Simulation summary

When CuAs2O6 (C2/m) (start: HSE06) is calculated with spin-polarised G₀W₀@HSE06, the margin from the conduction edge up to the lowest empty d level by G0W0 from HSE06 is 0.00 eV. We ran spin-polarised G₀W₀@HSE06 on Cu2CoO2 (Cccm) (start: HSE06) and found that its margin from the conduction edge up to the lowest empty d level by G0W0 from HSE06 is 0.00 eV.